Simulation summary

| compound | case | method | remark | work function [eV] |
|---|---|---|---|---|
| VSe5 | Nb substituting for V in a sheet, 1 in 6 | DFT (r2SCAN) | doubtful | 4.6 |